## rutile tin dioxide, nitrogen substitutional on oxygen, total spin moment of 2 μB in the +3 charge state and 1 μB in the +2 charge state
DFT-r2SCAN results
remark: it has rearranged away from the named sites; one charge is never the lowest (negative U); one charge would lose its carrier to a band; such energies were too low in their lab check
vertical emission energy for radiative capture of an electron by the defect in charge state +3: 0.45 eV
vertical optical transition energy for hole ionization at q = +3: 1.33 eV